DFT results

crystal & symmetry & method & remark & result \\
\hline
BaSiAs$_{2}$O$_{8}$ & C2/m & HSE & - & crystallographic density D$_{x}$ 4.527 g/cm3; mean nearest-neighbour distance 1.776 angstrom; a-axis lattice constant 8.082 angstrom; b-axis length 5.198 angstrom; unit cell dimension c 7.760 angstrom; interaxial angle β in the conventional cell 94.18 ° \\
MnFe2PtPd2 & P2/m & GGA-PBEsol & not the ground state & crystallographic density D$_{x}$ 11.74 g/cm3; mean nearest-neighbour distance 2.610 angstrom; a-axis lattice constant 4.558 angstrom; b-axis length 2.731 angstrom; unit cell dimension c 6.536 angstrom; interaxial angle β in the conventional cell 92.68 ° \\
Sr2Co2GeSi & P4mm & r²SCAN & - & crystallographic density D$_{x}$ 4.667 g/cm3; mean nearest-neighbour distance 2.569 angstrom; a-axis lattice constant 3.926 angstrom; unit cell dimension c 9.091 angstrom; average nearest-neighbor distance at the 4-coordinate Co site 2.283 angstrom \\
VMoS$_{2}$Te$_{2}$ & R3m & r²SCAN+D3(BJ) & - & crystallographic density D$_{x}$ 6.013 g/cm3; mean nearest-neighbour distance 2.495 angstrom; a-axis lattice constant 3.371 angstrom; unit cell dimension c 39.25 angstrom; average nearest-neighbor distance at the 6-coordinate V site 2.525 angstrom \\